DFT results

1. Hf4ZnGa intermetallic [P4/mcc]: HSE12 electronic DOS in a window of about ±0.4 eV centered on the Fermi energy 0.595 states/eV per atom
2. V4GaC3 (vanadium gallium carbide) [P6_3/mmc], boron on the carbon site (B(C)) (site 1 of 2), dopant: B, 5.56%: r2SCAN+D3(BJ) electronic DOS in a window of about ±0.4 eV centered on the Fermi energy 0.396 states/eV per atom
3. Ca3RhZn3 intermetallic [P-1], zirconium on the calcium site (Zr(Ca)) (8-fold site), 1 of 12 replaced: r2SCAN electronic DOS in a window of about ±0.4 eV centered on the Fermi energy 0.566 states/eV per atom
4. Sr2AgSn5 intermetallic [I4mm]: MS-PBEl electronic DOS in a window of about ±0.4 eV centered on the Fermi energy 0.405 states/eV per atom